Calculated properties

- hafnon (hafnium silicate), defect pair of an yttrium-for-hafnium substitution and a fluorine-for-oxygen substitution (Y_Hf–F_O), charge -1, spin 1/2, about Cs symmetry, nucleus: O with 1 Si at 1.64 Å and 2 Hf at 2.08 to 2.28 Å, 1.64 Å from the atom with the most spin, mean of 2 alike: HSE06 (remark: this charge is never the stable one) integrated p spin density inside the atomic PAW sphere 0.037 electrons
- fluorinated monoclinic HfO2(-111), with 18.3 F per nm², O atom (bonded to O, and to Hf of the surface) of intact adsorbed O3, coverage 0.76 per nm²: PBEsol ΔSCF on r2SCAN+rVV10 geometries (remark: its lab check passed, but had no case like this; the surface is metastable, as it has a lower form; less sure, as electrons probably drifted into a level that the hole pulls down) binding energy E_b of the oxygen 1s level with respect to the vacuum level of the surface without adsorbates (calibrated to one measured line) 540.17 eV, XPS chemical shift of O 1s from the substrate component 2.34 eV
- clean Ge(100)-p(2×2) surface with asymmetric dimers, Co atom (bonded to 5 C and Co) of intact adsorbed dicobalt hexacarbonyl tert-butylacetylene, surface coverage 0.78 nm⁻²: r2SCAN+rVV10 (remark: partly dissociated, with a bond stretched by over 18%) d_min(Co–C) 1.76 Å, largest bond length d(Co–C) 2.03 Å, bonded Co–Co distance 2.49 Å, height above the topmost non-hydrogen atom of the adsorbate-free surface 3.3 Å
- the reaction MoCl4* → MoCl3* + Cl* on Mo(321) precovered with 12.6 NH per nm², 1.11 nm² cell: r2SCAN+rVV10//rev-vdW-DF2 (remark: the same calculation in rev-vdW-DF2 missed its lab check on clean surfaces' barriers) change in apparent activation energy relative to the clean surface, both measured from the gas phase 2.24 eV